Au on Si's site in 3C-SiC [F-43m] (3C polytype, charge +1, spin 1, about C1 symmetry, nucleus: Au with 4 C at 2.10 to 2.12 Å, part of the defect, 2.12 Å from the atom with the most spin) was studied in HSE06 (remark: transition-metal guests' couplings missed their lab check; the ground state is unsure; the orbital term is left out, and may be large), where its smallest-magnitude principal value of the ¹⁹⁷Au hyperfine tensor equals -63.6 MHz, its ¹⁹⁷Au principal hyperfine coupling constant of intermediate magnitude equals -67.1 MHz, its largest-magnitude ¹⁹⁷Au hyperfine A-tensor eigenvalue equals -99.3 MHz and its core contribution to the ¹⁹⁷Au Fermi-contact term (A1c) equals -14.1 MHz.